| Crystal | Space group | Theory | Calculated band gap [eV] |
|---|---|---|---|
| orthorhombic BiCa2O2Br3 | Cmcm | PBE+D3 | 1.78 |